Calculated properties

When OSSi (space group I2_12_12_1, no. 24) is calculated with r²SCAN, the formation energy is -1.81 eV/atom.
We ran DD-r2SCANH on ordered Hg0.125Zn0.875S0.875Te0.125 (space group Pm, no. 6) and found that its computed largest E_g near the Fermi energy is 1.879 eV and its computed E_gap (HOMO-LUMO) is 1.879 eV.
When Cs_K (site 1 of 2) in KSe (space group P-62m, no. 189) (1 of 18 replaced) is calculated with r²SCAN, the substitutional energy is 0.17 eV.
When N substituting for C in Si4C (space group C2) (1 in 8) is calculated with r2SCAN+rVV10, the computed largest E_g near the Fermi energy is 0.688 eV and the computed E_gap (HOMO-LUMO) is 0.000 eV. In the lab, Si0.8C0.2 (alloy, amorphous) shows a band gap of 2.0 eV (film, plasma-deposited from SiH4 and C2H4).
When Ge_Ga in AuC2GaTi4 (space group P-6m2, no. 187) (1 of 4 replaced) is calculated with r2SCAN-L, the electronic DOS in a window of about ±0.4 eV centered on the Fermi energy is 0.566 states/eV per atom.
We ran r²SCAN on Sb_Sc in thortveitite (O7Sc2Si2) (doped with 12.5% antimony) and found that its computed largest E_g near the Fermi energy is 3.755 eV and its computed E_gap (HOMO-LUMO) is 3.755 eV.
We ran PBE0 on Mn_As (site 3 of 4) in As2Zn (space group P2_1/c, no. 14) (1 of 16 replaced) and found that its computed largest E_g near the Fermi energy is 1.309 eV, its computed E_gap (HOMO-LUMO) is 1.309 eV, its total spin magnetic moment of the cell is 4 μ_B and its maximum local spin moment is 4.220 μ_B. In experiments on undoped As2Zn (P21/c), the band gap is 0.92 eV.
We ran r2SCAN+rVV10 on a 2D sheet of MoSSe (space group Pnnm, no. 58) (3 layers thick) and found that its ionisation energy is 5.41 eV.